DFT results

[G₀W₀@r2SCAN (with r2SCAN's spin-orbit coupling added)] KGaSi (space group P63/mmc): smallest direct bandgap in single-shot GW (G₀W₀) with spin–orbit effects = 0.98 eV, calculated minimum direct gap minus fundamental gap from G0W0 with spin-orbit coupling = 0.26 eV